Compound, Symmetry, System, Theory, Result
Sr4SbNbO8, C2/m, -, SevenNet-l3i5 (machine-learned potential), lowest ω_opt(Γ) (< 0 if imaginary) -124.1 1/cm
hexagonal niobium diboride, -, -, rev-vdW-DF2, volume per atom 9 Å3/atom
rubidium gold indium iodide (Rb2AuInI6), P4/mmm, -, PBE, density of states within about 0.2 eV of the Fermi energy 0.115 states/eV per atom
HfZr5N6, C2/m, -, PET-MAD-S 1.6 (machine-learned potential), E_form -2.0 eV/atom
boron nitride, -, 2D sheet, r2SCAN+D3(BJ)-ATM, average in-plane Young's modulus of the sheet 291.2 N/m
B2 ScMg, Pm-3m, uniaxial [110] strain of +2%, PBEsol, "density of states within about 0.2 eV of the Fermi energy 1.249 states/eV per atom; mean Fermi velocity ⟨vF⟩ 2.954 10⁵ m/s; strain energy 1.825 meV per atom; σ (uniaxial, tension positive) 1.391 GPa"
Co-Pd-Cu compound CoPdCu, P-3m1, +0.75% equibiaxial strain in (0001), EAM (force field), volume per atom 13 Å3/atom
B20 BeAu, -, -, PBEsol+SOC, density of states within about 0.2 eV of the Fermi energy 0.225 states/eV per atom